Calculated properties

crystal, symmetry, case, method, work function [eV]
OSiTi3(001) slab, "Cmcm, orthorhombic", Ti termination above O, r²SCAN, 3.57
Ti8GaC4 (titanium gallium carbide), "I4/m, tetragonal", "(001) surface, Ti8GaC4 termination above Ti8GaC4", r²SCAN, 3.26
BaIn, Cmcm, "(010) surface, ending in Ba over Ba and 2 In", r²SCAN, 2.14
Y5Ge3C, P63/mcm, "(10-10) surface, ending in Ge over Y", r²SCAN, 4.76
half-Heusler CuMgSb(111) slab, -, Sb termination above Cu, r²SCAN, 5.32
La2Pd3Al5 intermetallic, "Ibam, orthorhombic", "(110) surface, La termination above Pd", r²SCAN, 3.37
YNi4B, P6/mmm, "(10-11) surface, ending in half a plane of Y over Ni", r²SCAN, 3.73
La6Mg23Sb (lanthanum magnesium antimonide), "Fm-3m, cubic", "(111) surface, 3 La termination above 3 Mg", r²SCAN, 2.91
Zr5ZnSb3 (zirconium zinc antimonide), "P63/mcm, hexagonal", "(10-10) surface, Sb termination above Zr", r²SCAN, 4.12
Y4Ni3Cu intermetallic, "Pmm2, orthorhombic", "(001) surface, Y termination above Ni", r²SCAN, 2.79
Y11In6Ge4 (yttrium indium germanide), "I4/mmm, tetragonal", "(101) surface, Y termination above 2 In", r²SCAN, 3.86
tetragonal BaNi2P4(101) slab, -, NiP termination above 2 P, r²SCAN, 5.02
Mg2PtZn3, R-3m, "(0001) surface, ending in 3 Zn over Mg", r²SCAN, 4.65
Rh2CuGe (rhodium copper germanide), "Fm-3m, cubic", "(111) surface, Cu termination above Rh", r²SCAN, 4.45
Mn2Fe3Ga3 intermetallic, "Pmmm, orthorhombic", "(001) surface, Mn termination above Ga", r²SCAN, 4.57
Li3Ta12O31, Pm, "(001) surface, ending in O over LiTaO2 and O", r²SCAN, 5.03
BaPd2P4 (barium palladium phosphide), "I4/mmm, tetragonal", "(110) surface, half a layer of Ba termination above 2 P", r²SCAN, 3.01
PuPd2Si2, I4/mmm, "(001) surface, ending in Pu over Si", r²SCAN, 2.47
Ba4Si23, Pm-3n, "(110) surface, ending in half a plane of BaSi over Si", r²SCAN, 3.68
MnFeGa intermetallic, "I4mm, tetragonal", "(001) surface, Mn termination above Fe", r²SCAN, 3.48
MgIn3 intermetallic, "Pm-3m, cubic", "(111) surface, MgIn3 termination above MgIn3", r²SCAN, 3.88
Ti2NbP (titanium niobium phosphide), "Cmcm, orthorhombic", "(001) surface, Ti termination above Ti", r²SCAN, 3.83
AgAu3Zn2 intermetallic, "Cmmm, orthorhombic", "(110) surface, half a layer of Ag termination above Au", r²SCAN, 4.50
Sc2Si9B36C, Cm, "(110) surface, ending in SiB2 over 2 B", r²SCAN, 5.00